Simulation summary

[DFT (LDA)] Nb2TeSSe2, freestanding sheet (remark: doubtful: the cell and its end members may not have kept one structure): mixing energy relative to isostructural NbSSe and NbTeSe sheets = -13.24 meV per atom
[DFT-PBE] In5GaPSbAs4 (Cm): volume per atom = 29 Å³/atom
[DFT-PBEsol] CdSnP2 (R3m), (11-20) surface, 4.2 Å film: E_vac − E_CBM = 4.2 eV; vs measured: CdSnP2 (chalcopyrite, I-42d): electron affinity = 4.41 eV
[DFT-PBE] NiSi2 (Fm-3m), (111) surface, 6.2 Å film: D(EF) = 0.606 states/eV per atom